## AlCu3As2 (Pmm2)
r2SCAN+rVV10 results
heat of formation: -0.16 eV/atom

## V3BrF7 (P42/mmc)
r2SCAN+U results
heat of formation: -2.81 eV/atom

## Cr2GeO5 (P-3m1)
r2SCAN+U results
heat of formation: -1.97 eV/atom

## inverse spinel Mn ferrite (P4122), (001) face
r2SCAN+U results
surface energy per unit area: 1.06 J/m²

## magnesium tetraboride (Pnma)
diffusion Monte Carlo on cohesion (with LDA's fixed nodes) results
atomisation energy per atom calculated with diffusion QMC: 5.28 eV/atom

## LiMn4O8 (Cm)
derived from the RPA on the spins' coupling (on r2SCAN+U's orbitals) results
RPA stabilization energy of the lowest antiferro- or ferrimagnetic order over FM: 23 meV per magnetic atom

## Mn2Nb5O4 (I4/mmm), double counting: following, bands: pbesol, kelvin: 600
PBEsol+DMFT at 600 K results
magnetic-ion character at the poorer band edge in DMFT, set to 0 if gapless or if a wide band determines the gap: 0.00 %

## BaTeSe2 (P-421m)
r2SCAN+rVV10 results
heat of formation: -1.28 eV/atom

## Zn2Cu3O5 (P2/m)
DFT-r2SCAN results
cell volume per atom: 11.2 A^3/atom

## Sc2Ge2TeF13 (P21/c)
r2SCAN+rVV10 results
cell volume per atom: 13.3 A^3/atom

## Rh3Fe2Si (P-3m1)
DFT-r2SCAN results
largest local moment: 3.31 μB
μ_0M_s: 0.00 T
absolute spin polarisation at the Fermi level: 0.00 %
magnetic energy difference ΔE = E_other − EFM (lowest-energy other order): -70 meV per magnetic atom

## W3Te2 (P21/m), ISPIN = 1
r2SCAN+rVV10 results
heat of formation: 0.25 eV/atom

## Bi2PdMn2 (P3m1)
r2SCAN+rVV10 results
largest local moment: 4.24 μB
μ_0M_s: 0.86 T
absolute spin polarisation at the Fermi level: 49 %
magnetic energy difference ΔE = E_other − EFM (lowest-energy other order): 118 meV per magnetic atom

## TiGa2MgO6 (R3)
DFT-r2SCAN results
net magnetization: 0.00 μB per atom

## CaLaHfB3N6 (P-1)
r2SCAN+rVV10 results
cell volume per atom: 11.0 A^3/atom

## RhAs4 (P1)
r2SCAN+rVV10 results
net magnetization: 0.00 μB per atom

## Ti4N (Cmmm), (201) face
DFT-r2SCAN results
surface energy per unit area: 2.09 J/m²

## TiAl2InO6 (R-3)
r2SCAN+U results
volumetric mass density: 4.36 g/cm³
ΔE vs. competing phases: 57 meV per atom

## WBa2O3N (Immm)
DFT-r2SCAN results
net magnetization: 0.00 μB per atom

## SnBi2Te4 (R-3m)
HSE06 with spin-orbit coupling results
SOC-included electronic gap at the HSE06 level: 0.00 eV
E_inv (HSE06, negative for inverted bands): -0.18 eV

## Cr4SeS5 (P1)
r2SCAN+rVV10 results
cell volume per atom: 17.4 A^3/atom

## NiFeBaP2 (I-4m2)
DFT-r2SCAN results
shear modulus μ: 46 GPa
Young's modulus: 115 GPa

## Sc2SrSiO6 (C2/c)
DFT-r2SCAN results
cell volume per atom: 12.9 A^3/atom

## Y2LiO2N (R3m)
r2SCAN+rVV10 results
net magnetization: 0.00 μB per atom